DFT results

We ran r2SCAN on KAu2Al2 (No. 139) (no spin) and found that its volume per atom is 22.0 Å³/atom.
We ran r2SCAN on Cs2ThTeO6 (No. 164) and found that its volume per atom is 23.9 Å³/atom.
When Li2BaTiSe4 (No. 70) is calculated with PBE, the volume per atom is 27.2 Å³/atom.
When RuBe2 (No. 189) is calculated with PBE, the volume per atom is 9.6 Å³/atom.